We ran LDA on r²SCAN+rVV10 geometries on a free-standing slab model of the anatase (I41/amd) TiO2 (101) surface containing 4 cation layers (2×1 supercell, 5 H2O adsorbed on each surface per 39 Å² cell) (remark: not checked against measurements; these methods wrongly put other TiO2 phases below rutile) and found that its energy above the bulk rutile polymorph (P42/mnm) plus free H2O at 0 K is -521.3 meV per cation and its ΔE_bulk of the parent crystal vs. rutile (P42/mnm) is -35.8 meV per cation.